With DD-PBE0 on HSE06 geometries, we obtain for an Ag dopant on a Zr site (Ag_Zr) in baddeleyite (zirconium oxide) (charge +2, spin 1/2, about C1 symmetry, nucleus: Ag with 6 O at 1.96 to 2.10 Å, part of the defect, 2.87 Å from the atom with the most spin) (remark: transition-metal guests' couplings missed their lab check; a lower, rearranged state exists) an isotropic component of the silver-107 hyperfine tensor of 2.77 MHz and a (A∥ − A_iso)/2 for ¹⁰⁷Ag of -0.21 MHz.